Task: estimate the PBEsol ΔSCF on r²SCAN+rVV10 geometries result for a Si atom (in SiH; bonded to H, and to 3 O of the surface) of the adsorbed product of the step O-H* + (O)2SiHCl* → (O)3SiH* + HCl (earlier: SiHCl3 binds at O-H and loses Cl as HCl, then the grafted group loses Cl as HCl to another O-H) on hydroxylated alpha-phase Al2O3 (0001) with 15.3 × 10¹⁴ bridging OH groups per cm² (coverage = 0.73/nm2) (remark: not checked against measurements; the product may have lower forms).
Answer: core-level Si 2p3/2 binding-energy shift (relative to Si bonded to H and 3 Cl in gaseous SiHCl3) -3.79 eV

Q: What does RPBE ΔSCF on r²SCAN+rVV10 geometries give for a Si atom (bonded to 3 H and N, and to Ru of the surface) of intact adsorbed SiH3(NEt2) on Ru(0001), with a quarter layer of O in hcp hollows (2×2) (coverage 0.99 per nm²) (remark: not checked against measurements; at best metastable, as a reacted form is lower)?
A: The core-level Si 2p3/2 binding-energy shift (relative to Si bonded to 3 H and N in gaseous SiH3(NEt2), after adding the adsorbate-free surface's work function) is -0.95 eV.